Calculated properties

At the LAK on r²SCAN geometries level, InN (space group P6_3mc) doped with 8.9×10²⁰ cm⁻³ of Se replacing 2.78% of the N atoms (periodically repeated neutral dopants, lattice constants fixed at the undoped r2SCAN values, no SOC) (remark: the same calculation in HSE06 missed its lab check) shows a rise of the absorption edge (undoped host with as many electrons in rigid bands) of 1.673 eV, an optical effective mass (undoped host with as many electrons in rigid bands) of 0.413 m_e and a unscreened plasma energy (undoped host with as many electrons in rigid bands) of 1.72 eV.